{"formula": "HgNa₄O₈Pt₃", "sg": "C2/m, #12", "xc": "DFT-r2SCAN", "electrons per atom (filled shells, Hg 5d)": 9.9, "band centre from the valence band top (filled shells, Hg 5d) [eV]": -6.25, "electrons per atom (filled shells, Pt 5d)": 7.9, "band centre from the valence band top (filled shells, Pt 5d) [eV]": -3.30, "electrons per atom (filled shells, O 2p)": 5.0, "band centre from the valence band top (filled shells, O 2p) [eV]": -3.85}
{"formula": "MgO₄S", "sg": "I4₁/amd, #141", "experiment": "MgO4S (orthorhombic, Cmcm): refractive index = 1.56 (at 589 nm, single value)", "xc": "r2SCAN shifted to the HSE06 gap", "refractive index at long wavelengths": 1.65, "electronic permittivity": 2.71, "refractive index at 589 nm": 1.66, "birefringence at long wavelengths": 0.052, "birefringence at 589 nm": 0.053, "Abbe number": 91}
{"formula": "Ti₅W", "sg": "P6̄2m, #189", "xc": "DFT-r2SCAN", "volume [Å³ per atom]": 17.0}
{"formula": "NH4HPO3F", "sg": "P-1", "xc": "r2SCAN+rVV10", "electron mass (at 15° from [11−1]) [m_e]": 0.51, "electron mass (at 13° from [1−10]) [m_e]": 0.52, "electron mass (at 16° from [101]) [m_e]": 0.54}
{"formula": "CGaTiV", "sg": "P3̄m1, #164", "xc": "DFT-r2SCAN", "remark": "metallic, and in good metals electrons carry most of the heat", "bulk over shear modulus": 1.31, "longitudinal sound speed [km/s]": 7.59, "transverse sound speed [km/s]": 4.67, "mean sound speed [km/s]": 5.15, "Debye temperature [K]": 658, "minimum lattice thermal conductivity [W/(m K)]": 1.7}
{"formula": "BCrW", "sg": "Pmma, #51", "xc": "DFT-r2SCAN", "electrons per atom (filled shells, W 5d)": 4.8, "band centre from the Fermi level (filled shells, W 5d) [eV]": -3.72, "electrons per atom (filled shells, Cr 3d)": 5.2, "band centre from the Fermi level (filled shells, Cr 3d) [eV]": -2.38, "electrons per atom (filled shells, B 2p)": 2.6, "band centre from the Fermi level (filled shells, B 2p) [eV]": -4.65}
{"formula": "AmCuRaS₃", "sg": "Cmcm, #63", "xc": "DFT-r2SCAN", "resistivity times mean free path along worst axis [×10⁻¹⁶ Ω m²]": 423, "spin polarisation of current [%]": 100}
{"formula": "Ge₆Os₇Yb₄", "sg": "Im3̄m, #229", "xc": "DFT-r2SCAN", "net magnetic moment [μB per atom]": 0.00}